Calculated properties

Q: What does PBE give for ordered Mg0.5Zn0.5O(11-20) surface (R3m, rhombohedral) (9.7 Å thick film)?
A: The electron affinity is 3.6 eV.